Calculated properties

According to BLYP, the (110) face of orthorhombic ruthenium diboride (film thickness 4.9 Å) has a DOS within ~0.2 eV of EF of 0.410 states/eV per atom. At the HSE06 level, the (100) face of D0a NbPt3 (film thickness 4.6 Å) shows a DOS within ~0.2 eV of EF of 0.620 states/eV per atom. According to HSE06, Mg3Y3CuZn2 (P-62m) has a DOS within ~0.2 eV of EF of 0.620 states/eV per atom. According to r2SCAN+rVV10+SOC, the (110) face of In1 Pd2 Ti1 (Fm-3m) (film thickness 11.2 Å) has a DOS within ~0.2 eV of EF of 0.766 states/eV per atom. At the optB86b-vdW level, a sheet of NiSe2 (P-3m1) (2 layers) shows a DOS within ~0.2 eV of EF of 0.513 states/eV per atom. At the r2SCAN level, the (001) surface of Sr2Ga3 (Cmcm) (4.3 Å film) shows a DOS within ~0.2 eV of EF of 0.427 states/eV per atom. According to PBEsol, the (100) face of Fe5 Ni7 (C2/m) (film thickness 10.5 Å) has a DOS within ~0.2 eV of EF of 0.964 states/eV per atom, a spin polarization P close to the Fermi level of -59.00 % and a max. atomic spin moment ms of 2.982 μB. At the PBEsol level, the (110) face of Heusler FeCo2Ga (film thickness 4.0 Å) shows a DOS within ~0.2 eV of EF of 1.059 states/eV per atom, a spin polarization P close to the Fermi level of -46.50 % and a max. atomic spin moment ms of 2.712 μB.